[B2GP-PLYP-D3(BJ)//ωB97X-D3(BJ)] gas-phase ion-pair formation e⁻ + TaO(OH)(OtBu)2 → TaO(OtBu)2⁺ + OH⁻ + e⁻ (remark: not checked against measurements): 0 K thermochemical limit for the reaction = 10.56 eV
[ωB97M-V//ωB97X-D3(BJ)] gas-phase dissociative ionization e⁻ + ZrCp(NMe2)2 → ZrCp(NMe2) + NMe2⁺ (rearranged) + 2 e⁻ (remark: not checked against measurements): 0 K thermochemical limit for the reaction = 9.63 eV